Computed values

DFT-r2SCAN predicts that Sn2PbSiO8 (C2/m) has an average Pb-site bond length (6 nearest neighbors) of 2.160 Å. DFT-r2SCAN gives Pb2GeSiO8 (C2/m) an average Pb-site bond length (6 nearest neighbors) of 2.140 Å. DFT-PBEsol predicts that Ba2PbSnSe3S (Pm) has an average Pb-site bond length (6 nearest neighbors) of 3.084 Å. r2SCAN+rVV10 predicts that VPb2I6 (C2/m) has an average Pb-site bond length (6 nearest neighbors) of 3.212 Å. DFT-r2SCAN gives Li2PbI4 (C2/m) an average Pb-site bond length (6 nearest neighbors) of 3.249 Å. DFT-HSE06 predicts that Sr2TiPbO6 (C2/m) has an average Pb-site bond length (6 nearest neighbors) of 2.140 Å.